First-principles data

With r²SCAN+rVV10, we obtain for HgGa4As4S in R3m a density of 5.85 g/cm³, a decomposition energy (negative if stable) of 16 meV per atom and a cohesive energy (E_coh) of 3.22 eV atom⁻¹. With r²SCAN, we obtain for Tm2CoIn8 in P4/mmm a density of 8.84 g/cm³, a decomposition energy (negative if stable) of -2 meV per atom and an electronic density of states at the Fermi level N(E_F) of 0.37 per eV per atom.